First-principles data

DFT (r2SCAN) gives orthorhombic Fe4CoPd6Pt7 (space group Pmm2) a formation enthalpy of -0.23 eV per atom.

r²SCAN+U predicts that MnFeBO4 (space group Pnma) has a net magnetic moment μ of 0.00 μ_B/atom.

r²SCAN+D4 predicts that trigonal GeAs4Te7 (space group P-3m1) has a shear modulus of 25 GPa and a Young's modulus of 60 GPa.

DFT (r2SCAN) gives the tetragonal MnCo3 (111) surface (space group P4/mmm) a surface formation energy of 2.44 J m-2.

DFT (r2SCAN) predicts that Mn2NF (space group Cmcm) has a net magnetic moment μ of 0.40 μ_B/atom.

DFT-PBEsol predicts that the orthorhombic V9InSn2 (010) surface (space group Cmcm) has a surface formation energy of 1.75 J m-2.

DFT (r2SCAN) predicts that orthorhombic Zr3N4 (trizirconium tetranitride) (space group Cmcm) has a calculated density of 6.38 g/cm³ and a cohesive energy of 6.95 eV per atom. Measurements on Zr3N4 (phase not stated) find a density of 5.9 g/cm³.

r²SCAN+rVV10 gives the cubic Cs2Sn2Se3 (210) surface (space group P2_13) a surface formation energy of 0.23 J m-2.

DFT (r2SCAN) gives triclinic NiNb2N4 (space group P-1) a formation enthalpy of -0.61 eV per atom.

DFT (r2SCAN) gives Mo3MnFe2NH2 (space group Fd-3m) a calculated density of 8.54 g/cm³, a formation energy ΔEcp relative to the most competing phases of 143 meV/atom, a cohesive energy of 4.37 eV per atom and a D(EF) of 0.54 per eV per atom.

DFT (r2SCAN) predicts that rhombohedral Pa2AsS (space group R-3m) has an average volume per atom of 22.4 Å³/atom.

hybrid DFT (HSE06) predicts that rhombohedral BiGaO3 (space group R3c) has a computed band gap Eg of 4.18 eV.

DFT (r2SCAN) predicts that trigonal Bi2UO6 (bismuth uranate) (space group P-3m1) has a net magnetic moment μ of 0.00 μ_B/atom.

DFT (r2SCAN) predicts that the tetragonal iron hemiboride (310) surface has a surface formation energy of 2.98 J m-2.

DFT (r2SCAN) predicts that orthorhombic Mg2ZrAu (space group Pnma) has an average volume per atom of 20.8 Å³/atom.

DFT (r2SCAN) gives ZrFeSi (space group Pnma) (no spin) a calculated density of 6.58 g/cm³, a cohesive energy of 5.63 eV per atom and a D(EF) of 0.325 per eV per atom.

r²SCAN+rVV10 predicts that Al2SeF4 (space group Cmcm) has an average volume per atom of 16.9 Å³/atom.

DFT (r2SCAN) predicts that orthorhombic CuMgAuO2 (space group Amm2) has a calculated density of 9.03 g/cm³, a formation energy ΔEcp relative to the most competing phases of 45 meV/atom, a cohesive energy of 4.39 eV per atom and a D(EF) of 0.10 per eV per atom.

r²SCAN+rVV10 predicts that tetragonal Sn2GeAs4 (space group P-42m) has a net magnetic moment μ of 0.00 μ_B/atom.

r²SCAN+rVV10 predicts that tetragonal CoSe (cobalt monoselenide) (space group P4_2/mnm) has a net magnetic moment μ of 0.00 μ_B/atom.

DFT-PBEsol predicts that the (104) surface of Y2Fe3RhGe4 (space group P-4m2) (no spin) has a surface formation energy of 1.68 J m-2.

BEEF-vdW gives monoclinic Sc3NbFe4Co2Be2 (space group Cm) a calculated density of 6.07 g/cm³ and a D(EF) of 0.51 per eV per atom.

DFT (r2SCAN) predicts that triclinic Mg3MoN4 (space group P-1) has an average volume per atom of 10.3 Å³/atom.

G0W0 with the Bethe-Salpeter equation (from r²SCAN) gives Mg2AlNbO6 (space group R3) a lowest G₀W₀-BSE excitation energy at Q = 0 of 4.97 eV and a computed electron–hole binding energy counted in the optical gap E_opt of 1.38 eV.